Calculated properties

Ti3Ni2AgAl15 in Cm; r²SCAN; near-Fermi-level density of states (DOS, window half-width ≈ 0.4 eV) 0.471 states/eV per atom; alloy formation enthalpy from the R3m parent compounds TiNiAl5 and TiAgAl5 11.46 meV/atom
alpha-Ti3C2Si, S substitutional on C (S_C), site fraction 1/16; HSE; near-Fermi-level density of states (DOS, window half-width ≈ 0.4 eV) 0.267 states/eV per atom
Y5Sc4In4 in P-1, Ti substitutional on Sc (Ti_Sc), site fraction 1/8; GGA-PBEsol; near-Fermi-level density of states (DOS, window half-width ≈ 0.4 eV) 1.126 states/eV per atom
ordered SrMg2Sn0.5Ge1.5 in P-4m2, neutral missing Mg atom (V_Mg) (site 3 of 3), 30-atom supercell; r²SCAN; near-Fermi-level density of states (DOS, window half-width ≈ 0.4 eV) 0.296 states/eV per atom
Y7Pd2Se2 in Imm2; HSE12s; near-Fermi-level density of states (DOS, window half-width ≈ 0.4 eV) 0.717 states/eV per atom
ZrFe4Ge2 in P42/mnm; HSE; near-Fermi-level density of states (DOS, window half-width ≈ 0.4 eV) 0.386 states/eV per atom; spin polarisation of the electronic states near the Fermi level -39.69 %; maximum atom-resolved spin moment 3.083 μB
Hf4AuS8 in I-4m2; r²SCAN; near-Fermi-level density of states (DOS, window half-width ≈ 0.4 eV) 0.303 states/eV per atom
Sr2Mg5Si3 in P4mm, neutral missing Si atom (V_Si) (site 2 of 3), 30-atom supercell; HSE12; near-Fermi-level density of states (DOS, window half-width ≈ 0.4 eV) 0.187 states/eV per atom
Sn2Si6C7Ge in Cm, neutral missing Sn atom (V_Sn) (site 2 of 2), 32-atom supercell; r2SCAN+SOC; near-Fermi-level density of states (DOS, window half-width ≈ 0.4 eV) 0.160 states/eV per atom
HfTiSe3Te in P21/m, Sb substituting for Ti, 1 in 4; TASK (remark: doubtful: the average over energy may be far from the value at the Fermi level itself, and can even change the other way); near-Fermi-level density of states (DOS, window half-width ≈ 0.4 eV) 0.159 states/eV per atom
ZrPt4Au4 in I4/mmm; GGA-PBEsol; near-Fermi-level density of states (DOS, window half-width ≈ 0.4 eV) 0.350 states/eV per atom
Sc6Ru5Co in Immm, neutral Sc vacancy (next to 2 Co and 6 Ru), 24-atom cell; AM05; near-Fermi-level density of states (DOS, window half-width ≈ 0.4 eV) 1.103 states/eV per atom